Calculations on Cr incorporated on the Sn sublattice in 4H-SnS2 (1 out of 8) with optB88-vdW+U+SOC (remark: doubtful: the moment doesn't fit the electron count, so bands are partly filled on this k-mesh) yield a net spin magnetic moment per cell of 2.627 μ_B, a largest atomic spin magnetic moment of 3.152 μ_B and a largest absolute orbital contribution to an atom's magnetic moment of 0.024 μ_B.

Calculations on the neutral Pd vacancy in PdSbF6 (Fm-3m) (32-atom supercell) with PBEsol+DMFT yield a largest lasting magnetic moment of any d shell in the paramagnetic regime of 1.866 μ_B and a largest instantaneous d-shell moment m_inst of 1.903 μ_B.

Calculations on Sc4RuZn(101) surface (P4/mmm) (d_slab = 12.4 Å) with HSE06 hybrid DFT yield a work function φ of 2.87 eV.

Calculations on Al substituting for Ga in La3Ga (P63/mmc) (1 in 6) with r²SCAN+SOC yield a substitutional energy of 0.32 eV.

With DFT (PBEsol), we obtain for MnFe3Co3 (R3m) a magnetic moment per atom of 1.16 μ_B/atom.

Calculations on PuMn2Si2(100) surface (I4/mmm) (d_slab = 3.8 Å) with CHGNet 0.3.0 (machine-learned potential) yield a surface energy σ of 1.42 J/m^2.

With HSE06 hybrid DFT, we obtain for CdHgZn2Sn4Sb8 (C2) a computed energy band gap of 0.00 eV.

With r2SCAN meta-GGA, we obtain for Sn incorporated on the Li sublattice (site 1 of 3) in Li7TaO6 (R3) (1 out of 14) a substitutional energy of 6.28 eV.

With DFT-LDA, we obtain for ZrHf2S (Cmcm) (remark: doubtful: it includes the strain energy of another functional's geometry) a formation energy of -0.91 eV atom⁻¹.

Calculations on the neutral Si vacancy (next to 3 C) in Si4C3Ge (Pmn21) (32-atom supercell) with r2SCAN meta-GGA (remark: doubtful: the result may have an error that comes from the set-up or the analysis) yield a mean radial displacement of the defect's first coordination shell (positive outward) of 0.031 Å.

Calculations on CaMgSb(100) surface (I4/mmm) (d_slab = 8.8 Å) with DFT-LDA yield a computed energy band gap of 0.00 eV.

With DFT-LDA, we obtain for KBaSb (P31m) a computed widest gap in the density of states around EF of 0.554 eV and a computed E_LUMO − E_HOMO of 0.554 eV.

With HSE03, we obtain for Nb5Cr4Fe(110) surface (P4/mmm) (d_slab = 6.5 Å) a computed energy band gap of 0.00 eV.

Calculations on Ta incorporated on the Bi sublattice in rhombohedral BiAlO3 (1 out of 8) with DFT (PBEsol) (remark: doubtful: two programs disagree under PBEsol) yield a substitutional energy of 0.37 eV.

With DFT-LDA, we obtain for the (110) surface of AlNbO4 (C2/c) (8.6 Å film) a computed energy band gap of 2.25 eV.

With GFN1-xTB (tight binding), we obtain for Ga3Al2P4Sb (C2) a volume of 22.9 Å^3/atom.

Calculations on BaSr2Zn3O6 (C2) with r2SCAN meta-GGA yield an elastic Debye temperature θD of 333.2 K.

Calculations on a 2D sheet of MoVSeTe3 (C2/m) (4 monolayers) with r²SCAN+rVV10 yield a computed energy band gap of 0.00 eV.

Calculations on C incorporated on the N sublattice (site 1 of 4) in Y3Sc5N8 (C2/m) (1 out of 16) with r2SCAN meta-GGA yield a computed E_LUMO − E_HOMO of 0.000 eV.

With SOGGA, we obtain for CoPt3 (Pm-3m) an electronic density of states near the Fermi level (within about 0.4 eV) of 1.370 states/eV per atom, an electron spin polarization in an energy window around EF of -45.82 % and a largest atomic spin magnetic moment of 1.964 μ_B. Measurements on it find an ordered moment of 1.64 μB (Cu3Au type, for Co, atomically ordered).

Calculations on Co4Cu (R-3m) with r2SCAN meta-GGA yield a magnetic moment per atom of 1.41 μ_B/atom.

With HISS, we obtain for a neutral Mg-on-P antisite in a sheet of CaMgP2Se6 (30-atom supercell) (remark: doubtful) an ionisation energy of 6.42 eV.

Calculations on MnFe2Co(11-20) surface (P-6m2) (d_slab = 4.9 Å) with vdW-DF-C09 yield a work function φ of 3.65 eV.

With HSE06+D3(BJ), we obtain for a 2D sheet of NbMo2SSe5 (Cm) (2 monolayers) (remark: doubtful) a work function φ of 5.71 eV.